How well do first-principles methods describe MnSe (P63/mmc)?

Lattice constant c. Experiment gives 6.3 Å (NiAs type, powder, 4.2 K, neutron diffraction). Calculations give 6.046 Å with PBEsol.

Lattice constant a. Measurements give 3.87 Å (NiAs type, powder, 4.2 K, neutron diffraction). Calculations give 3.677 Å with PBEsol.